Calculated properties

Crystal, Symmetry, System, Functional, Surface energy [J/m²]
Zr15MoO6N18, "R3, #146", (11-20) slab, r2SCAN, 1.59
Pd3B, "Cmcm, #63", (100) slab, r2SCAN, 1.30